With SCAN+rVV10, we obtain for indium orthotantalate in Cmmm (+4.5% biaxial strain parallel to (001)) an energy relative to the unstrained cell of 48.27 meV/atom and a mean in-plane stress, positive in tension of 13.89 GPa.
With PET-OMat-S (machine-learned potential), we obtain for ordered BeZn0.5Hg0.5S2 in P-42m (remark: without LO-TO splitting) a highest zone-center phonon of 527 cm⁻¹.
With DD-r2SCANH, we obtain for Br6LiRb2Rh in P-3m1 (ε_[11-20] = +3%, uniaxial) a computed smallest direct gap of 4.373 eV.
Calculations on ordered YIn1.5Ga1.5P4 in P3m1 with HSE06 yield a computed band gap of 1.28 eV.
With PBEsol, we obtain for Au3GaSr2 in Pmm2 a density of states within about 0.2 eV of the Fermi level of 0.574 states/eV per atom, a shear modulus (Hill average) of 19.78 GPa, a Young's modulus (Hill average) of 53.19 GPa, a Poisson's ratio (Hill average) of 0.344, a longitudinal speed of sound in a polycrystal of 2.965 km/s and a transverse speed of sound in a polycrystal of 1.445 km/s.
With r2SCAN, we obtain for COTa2 in P3m1 a resistivity from phonons at 300 K (in the basal plane) of 45.76 μΩ cm, a resistivity from phonons at 300 K (along c) of 119.7 μΩ cm, an electron-phonon coupling constant λ of 0.291 and an electrons' mean free path at 300 K of 8.632 nm.
With r2SCAN, we obtain for Ga2Al2S2Te3Se in P1 a hole mass (harmonic mean over directions) of 0.545 m_e, a highest zone-centre vibration of the computed cell of 468.6 cm⁻¹ and an energy of mixing from GaAlSSe2 and GaAlSTe2 in the Cc structure of 11.01 meV/atom.
Calculations on chalcopyrite copper aluminum selenide (ε_[110] = +2.25%, uniaxial) with HSE06 (remark: without LO-TO splitting) yield a highest zone-center phonon of 365 cm⁻¹.
Calculations on BeCd3Se4 in R3m with SOGGA (remark: doubtful: it includes the strain energy of another functional's geometry) yield a formation energy of -0.48 eV per atom.
Calculations on ordered Sc0.5In0.125Al0.375N in R3m with N12 yield a computed smallest direct gap of 1.070 eV.
Calculations on Rb5InC2O6F2 in Pm with SevenNet-l3i5 (machine-learned potential) yield a lowest optical phonon at the zone centre (negative if imaginary) of -62.33 cm⁻¹.
With PET-OMat-S (machine-learned potential), we obtain for Be3S3Se2Zn2 in R3m a shear modulus (Hill average) of 41.26 GPa, a Young's modulus (Hill average) of 104.0 GPa, an elastic constant C11 of 126.1 GPa, an elastic constant C12 of 41.34 GPa, an elastic constant C13 of 39.18 GPa and an elastic constant C33 of 162.3 GPa.